{"compound": "one Hf atom adsorbed on a monolayer of h-BN", "method": "r2SCAN+rVV10", "distance to the nearest N atom (at the easiest hop's saddle) [Å]": 2.38, "height above the clean surface's outermost atom (at the easiest hop's saddle) [Å]": 2.40, "Bader charge (at the easiest hop's saddle) [e]": 0.35, "magnitude of its Hirshfeld spin moment (at the easiest hop's saddle) [μB]": 1.45}